Calculated properties

According to MVS, the (110) surface of Sr2PdAg (P4/mmm) (7.9 Å slab) (remark: doubtful) has a mean density of states in a window of roughly ±0.2 eV centred on EF of 0.500 states/eV per atom.
According to r²SCAN+SOC, TaW4Mo4 (I4/mmm) has a mean density of states in a window of roughly ±0.2 eV centred on EF of 0.432 states/eV per atom.
At the OFR2 level, the (311) surface of bcc Au (12.2 Å slab) shows a mean density of states in a window of roughly ±0.2 eV centred on EF of 0.279 states/eV per atom.
According to WC, the (001) surface of Zr2Sn (I4/mmm) (14.3 Å film) has a mean density of states in a window of roughly ±0.2 eV centred on EF of 1.704 states/eV per atom.